Calculations on the surface reaction MoO<sub>2</sub>Cl<sub>2</sub>_ads → MoOCl<sub>2</sub>_ads + O_ads on Mo(110) with 7.1 × 10¹⁴ cm⁻² of preadsorbed NH (in-plane cell area 1.12 nm²) with harmonic transition-state theory on optB88-vdW//rev-vdW-DF2 (remark: the same calculation in rev-vdW-DF2 missed its lab check on clean surfaces' barriers; the layer rearranges into a higher form than its reference, and a lower one may exist; an adsorbed state may be short-lived; it may split as it lands; the layer has a lower arrangement that the search missed; the search may have missed a lower arrangement of the layer; may be too fast, as any rise to the separated fragments isn't counted) yield a log10 of the forward rate constant in s⁻¹ (200 °C) of 8.2, a log10 of the forward rate constant in s⁻¹ (300 °C) of 8.9 and a log10 of the forward rate constant in s⁻¹ (400 °C) of 9.5. With a mean-field microkinetic model on rev-vdW-DF2 (worse than guessing on published processes), we obtain for thermal ALD of TaSi<sub>2</sub> on its own Si-terminated (10-12) face with the tantalum precursor Ta(N(CH<sub>3</sub>)<sub>2</sub>)5 followed by the co-reactants SiHCl<sub>3</sub> and then H<sub>2</sub> (doses: 10 Pa for 2 s then 100 Pa for 10 s then 100 Pa for 10 s, with 5 s purges) (remark: this model missed its lab check; the model has no sink for the precursor's carbon, so any that stays limits growth; saturation is unsure, as dense layers rebuild the surface; etching, with solid TaC favoured; that may be false, as this functional puts deposition too far uphill) a net Si growth per cycle (400 °C) of -3.3 atoms/nm² and a net Ta growth per cycle (400 °C) of -1.7 atoms/nm². Calculations on anatase-type TiO<sub>2</sub> with Ti-site co-doping by 1 Y and 1 V per 8 formula units (lowest-energy ordering found, mechanically free, monoclinic Cm, ideal anatase axes chosen so that a ≤ b) with PBEsol (remark: not checked against measurements; functionals give different space groups) yield a lattice constant a of 3.688 Å, a lattice constant b of 3.823 Å, a lattice constant c of 10.252 Å and a volume per formula unit of 36.14 Å³. Calculations on the reaction Hf(NMe2)4 → C8H23HfN4* + H* (by C-H scission; Hf(NMe2)4 = tetrakis(dimethylamido)hafnium) at a full inhibitor layer of 1,3-dimethylimidazol-2-ylidene (bound by IMe → C5H7N2* + ½ H2; 3.4 per nm²), less one molecule per cell, on W (110), bare (1.48 nm² slab cell, gas phase at 10 Pa) with transition-state theory on rev-vdW-DF2//r²SCAN+rVV10 (remark: not checked against measurements; assumes that the H is carried off; with estimated vibrations) yield a log10 of the net rate per site in s⁻¹, ignoring competing reactions (150 °C) of -3.9, a log10 of the net rate per site in s⁻¹, ignoring competing reactions (250 °C) of -4.5 and a log10 of the net rate per site in s⁻¹, ignoring competing reactions (350 °C) of -4.8. With RPBE, we obtain for a single Ag adatom on clean NiSi(010) (Pnma setting with b as the shortest axis) (including reactions with the surface) (remark: the same calculation in r2SCAN+rVV10 missed its lab check; it reacts with the surface, and a lower structure may well be missing; the thin slab distorts; the surface is metastable, as it has a lower form) a binding energy against the free atom (positive if bound) of 2.17 eV. Calculations on the aqueous cleavage of the Si-N bond of Si(NH2)2(OH)-NHSiH3 (a cluster model of silicon nitride) by OH⁻ (3 further explicit waters, etchant at 1 mol/L, associative path) with ωB97M-V/C-PCM//B3LYP-D4 (remark: this method missed its lab check; the change with temperature is unreliable; ωB97M-V's Si-N barriers are far below those from measured etch rates) yield a log10 of the Eyring rate per bond in s⁻¹ (80 °C, 1 mol/L of etchant) of 2.0. With r2SCAN, we obtain for an O atom (bonded to 4 In; 2.79 Å from the defect) at interstitial H (charge +1; as a hydroxyl; nearest metals In at 2.5 Å, In at 2.6 Å, In at 2.7 Å, In at 2.7 Å and In at 2.7 Å) in amorphous In<sub>2</sub>O<sub>3</sub> (a-In<sub>2</sub>O<sub>3</sub>) (remark: not checked against measurements; a learned potential made the glass; without the cell's charged background, about 0.2 eV higher per unit of positive charge; with the core hole its sign may differ) an initial-state O 1s binding-energy shift (relative to its element's mean in the defect-free film) of 0.07 eV and an initial-state O 1s binding-energy shift (relative to the same atom without the defect) of 0.08 eV. With LDA on r²SCAN+rVV10 geometries, we obtain for a free-standing Hf<sub>0.5</sub>Zr<sub>0.5</sub>O<sub>2</sub> slab (parent phase: tetragonal P42/nmc, orientation: (112), cation layers: 8) (indices based on a 3.6 × 3.6 × 5.2 Å unit cell, layered Hf/Zr ordering, 3 adsorbed NH<sub>3</sub> per face, 37 Å² surface cell) (remark: not checked against measurements; it may have no barrier to the lower form; rough, as the bare film leaves this phase; only metastable) an energy change from the bare film (per NH3 taken up, negative if favorable) of -1.115 eV. With r2SCAN, we obtain for Rh (Fm-3m) (relaxed [100] tensile loading at a fixed hydrostatic pressure of 8 GPa, with the pressurized crystal as the stress and strain reference) (remark: run without spin, though a magnetic state lies lower at the highest stress; past the first instability in r2SCAN) a volume change (at 27.5% tensile strain) of 12.4 %, a volume change (at 30% tensile strain) of 13.8 %, a volume change (at 32.5% tensile strain) of 15.2 %, a volume change (at 35% tensile strain) of 16.6 %, a volume change (at 37.5% tensile strain) of 18.0 % and a volume change (at 40% tensile strain) of 19.5 %. With r²SCAN+rVV10 on rescaled r²SCAN geometries, we obtain for the V_Al–C complex in intermetallic Al<sub>3</sub>Sc (Pm-3m) (C coordination: 3 Al + 2 Sc, incl. E<sub>f</sub>(V_Al) vs. elemental Al, C source: CH<sub>4</sub>, H<sub>2</sub> released) (remark: not checked against measurements) a solution energy (without zero-point energy) of 3.67 eV and a solution energy (with zero-point energy from r2SCAN) of 3.11 eV. With RPBE ΔSCF on r²SCAN+rVV10 geometries, we obtain for an F atom (bonded to W; F-W 1.88 Å) of intact adsorbed WF6 on clean NiAl(110) (θ = 1.08 nm⁻²) (remark: its lab check passed, but had no case like this; partly dissociated, with a bond stretched by over 18%; may be in another magnetic state; at best metastable, as a reacted form is lower) a core-level F 1s binding energy (from the Fermi level, calibrated to one measured line) of 683.84 eV. With detailed balance with unit sticking on rev-vdW-DF2, we obtain for Al/Ir-terminated IrAl(110) with adsorbed AlH<sub>2</sub>F (remark: this method missed its lab check on binding energies; a bond is so stretched that an adsorbate may be little more than its pieces) a log10 of the desorption rate constant in s⁻¹ (200 °C) of -20.2, a log10 of the desorption rate constant in s⁻¹ (300 °C) of -13.9 and a log10 of the desorption rate constant in s⁻¹ (400 °C) of -9.4.